Calculated properties

Q: What does HSE06-D3(BJ)//r2SCAN+rVV10 give for the reaction O-H* + O-AlMeCl* → (O)2AlCl* + CH4 (later ligand exchange; following O-H* + AlMe2Cl → O-AlMeCl* + CH4; the grafted Al is bonded to one O and two OH of the surface) on hydroxyl-covered α-Al$_2$O$_3$(0001) surface bearing 15.3 bridging OH groups nm⁻² (periodic surface cell, 1.37 nm²) (remark: not checked against measurements)?
A: The reaction energy (to the separated products) is -1.26 eV, the reaction energy (to the adsorbed products, before desorption) is -1.47 eV and the desorption energy of the gaseous product is 0.22 eV.

Q: What does transition-state theory on r2SCAN+rVV10 give for the reaction O-SiPh(OMe)2* + H2O → O-SiPh(OH)(OMe)* + MeOH (co-reactant's ligand exchange; following O-H* + SiPh(OMe)3 → O-SiPh(OMe)2* + MeOH; the grafted Si is bonded to one O of the surface) on amorphous SiO2 with 4.1 OH per nm² (1.45 nm² cell) (remark: this method missed its lab check on barriers; a higher saddle may lie on the way; one patch of a glass that a learned potential made)?
A: The log10 of the rate of crossing the barrier in s⁻¹ (from the gas at 1 Torr, per free site, 100 °C) is -5.4, the log10 of the rate of crossing the barrier in s⁻¹ (from the gas at 1 Torr, per free site, 200 °C) is -4.1, the log10 of the rate of crossing the barrier in s⁻¹ (from the gas at 1 Torr, per free site, 300 °C) is -3.2, the log10 of the rate of crossing the barrier in s⁻¹ (from the gas at 1 Torr, per free site, 400 °C) is -2.6, the log10 of the rate constant of crossing the barrier in s⁻¹ (from the adsorbed state, 100 °C) is -2.2 and the log10 of the rate constant of crossing the barrier in s⁻¹ (from the adsorbed state, 200 °C) is 0.7.

Task: estimate the rev-vdW-DF2//r2SCAN+rVV10 result for the reaction C6H6N* + NH3 → aniline + NH2* at a full inhibitor layer of aniline (bound by aniline → C6H6N* + ½ H2; 2.0 per nm²) on bare W(110) slab (simulation cell cross-section 1.48 nm²) (remark: r2SCAN+rVV10 missed its lab check on layers' densities and losses; the reference surface relaxed to a lower form).
Answer: reaction energy (from the separated reactants to the adsorbed products) -0.18 eV, reaction energy (from the separated reactants to the separated products) 1.49 eV and desorption energy of the gaseous product 1.67 eV

Q: What does PBE0-D3(BJ) give for the gas-phase reaction AlMe2(NEt2) → AlMe2 + NEt2 (remark: not checked against measurements)?
A: The bond dissociation enthalpy at 298 K is 369.5 kJ/mol and the reaction entropy at 298 K and 1 bar is 185 J/(mol K).

Q: What does r2SCAN meta-GGA give for an In atom (neighbours O at 2.08, 2.13, 2.14 and 2.15 Å; nearest metal Ga at 3.08 Å; 1.92 Å from the defect) at an O vacancy (charge +1; the missing O was bonded to 4 In; nearest metals In at 1.9 Å, In at 2.1 Å, In at 2.3 Å, In at 2.8 Å and Zn at 3.8 Å) in amorphous mixed oxide of indium, gallium and zinc in the atomic proportions 3:1:1 (remark: not checked against measurements; a learned potential made the glass; the structure isn't a minimum in HSE06; this method's Ga and In couplings were 30 to 70% too small in two measured radicals; the isotropic part lacks core polarization; this form is never the stable one in HSE06)?
A: The isotropic ¹¹⁵In hyperfine coupling is 878 MHz, the principal ¹¹⁵In hyperfine value (smallest in size) is 839 MHz, the principal ¹¹⁵In hyperfine value (middle in size) is 843 MHz and the principal ¹¹⁵In hyperfine value (largest in size) is 953 MHz.

Task: estimate the scalar-relativistic Hartree-Fock result for an isolated pair of neutral Ag and Pt atoms (lowest electronic state found, head-on collision, by centre-of-mass energy) (remark: not checked against measurements).
Answer: distance of closest approach (at 300 eV) 0.986 Å, distance of closest approach (at 1000 eV) 0.745 Å and distance of closest approach (at 3000 eV) 0.548 Å

Q: What does HSE06-D3(BJ)//r2SCAN+rVV10 give for the ligand transfer F* + Hhfac → hfac* + HF, which hands hfac to the added Zr atom (originally bonded to 6 F) on β-ZrF$_4$(100) plus one ZrF$_4$ formula unit (1.54 nm^2 surface supercell) (remark: not checked against measurements)?
A: The adsorption energy before reaction (negative if bound) is -1.05 eV, the reaction energy (from the separated reactants to the separated products) is -0.50 eV and the reaction energy (from the separated reactants to the adsorbed products, before desorption) is -0.05 eV.

Q: What does a collision-limit estimate on r2SCAN-D4//PBE0-D3(BJ) give for the gas-phase reaction Ta(NtBu)Me3 → Ta(NtBu)Me2 + Me (remark: not checked against measurements)?
A: The log10 of an upper bound on the high-pressure rate constant in s⁻¹ (200 °C) is -16.7, the log10 of an upper bound on the high-pressure rate constant in s⁻¹ (300 °C) is -10.5 and the log10 of an upper bound on the high-pressure rate constant in s⁻¹ (400 °C) is -6.2.

Q: What does DD-RSH-CAM give for Ru at an interstitial site in cubic CaF$_2$ (space group Fm$\bar{3}$m)?
A: The distance from the Ru atom to its nearest neighbour, F (charge -2) is 2.15 Å, the distance from the Ru atom to its nearest neighbour, Ca (charge -3) is 2.32 Å and the distance from the Ru atom to its nearest neighbour, Ca (charge -4) is 2.47 Å.

Task: estimate the RPBE on rescaled rev-vdW-DF2 geometries result for F in place of one Al atom 4.9 Å below the Al/Sc-terminated Al3Sc(111) surface (F relaxes off the site) (remark: the same calculation in rev-vdW-DF2 missed its lab check on pure metals).
Answer: substitution energy (F taken from gaseous HF minus ½ H2, Al returned to solid Al) 1.19 eV

Task: estimate the r2SCAN+rVV10 result for an m-Hf$_{0.5}$Zr$_{0.5}$O$_2$ (001) slab in vacuum (P21/c, 6 cation layers) (layered Hf/Zr ordering, 1 adsorbed NH$_3$ per face, 27 Å² surface cell) (remark: not checked against measurements; sensitive to the arrangement of H).
Answer: spacing between cation layers 1 and 2 (counted from the face with the higher vacuum level) 2.613 Å, spacing between cation layers 2 and 3 (counted from the face with the higher vacuum level) 2.608 Å, spacing between cation layers 3 and 4 (counted from the face with the higher vacuum level) 2.611 Å, spacing between cation layers 4 and 5 (counted from the face with the higher vacuum level) 2.609 Å and spacing between cation layers 5 and 6 (counted from the face with the higher vacuum level) 2.612 Å

Task: estimate the ωB97M-V//ωB97X-D3(BJ) result for the gas-phase dissociative ionization e⁻ + nBuSH → nBu + SH⁺ + 2 e⁻ (parent molecule: 1-butanethiol) (remark: not checked against measurements).
Answer: thermochemical threshold energy at 0 K 13.54 eV

Task: estimate the HSEsol result for Al on Zn's site next to Li on Zn's site in InGaZnO4 (space group P2/m) (with its cations ordered, in its lowest form at each charge) (remark: not checked against measurements).
Answer: relaxation volume (charge +1, Fermi level at the valence band top) -3.8 Å³ and relaxation volume (charge +1, Fermi level at the conduction band bottom) -0.2 Å³

Q: What does LAK on r2SCAN geometries give for an In atom (bonded to 5 O; 3.92 Å from the defect) at interstitial H (charge -1; as H on metal; nearest metals In at 2.0 Å, In at 2.1 Å, In at 2.3 Å, Zn at 2.8 Å and Ga at 3.4 Å) in amorphous mixed oxide of indium, gallium and zinc in the atomic proportions 5:1:3 (remark: such values missed their lab check, which had only other elements; a learned potential made the glass; usually not the lowest form at this charge)?
A: The quadrupole coupling C_Q of ¹¹⁵In is -208 MHz.

Q: What does HSE06 hybrid DFT give for Mo substituting for Te beside an empty Te site in the other Te sublayer of an unsupported 2H-MoTe$_2$ monolayer (remark: may be a broken-symmetry spin state; such sites, shapes and spins missed their lab check)?
A: The net spin moment (charge +1) is 1 μB, the net spin moment (charge -1) is 1 μB and the net spin moment (charge -2) is 0.0 μB.

Q: What does r2SCAN+rVV10 give for the reaction NH2* + H* → NH3(g) (recombinative desorption) at two neighbouring top atoms (Al-NH2 and Al-H) on otherwise H-covered AlN(0001) (H on three top atoms in four, 1.00 nm² cell) (remark: its k-points omit Γ, so the gap may be too wide; the surface rearranged as it relaxed)?
A: The lowest unoccupied level of the slab (after the step, with any gaseous product gone, relative to vacuum) is -4.24 eV.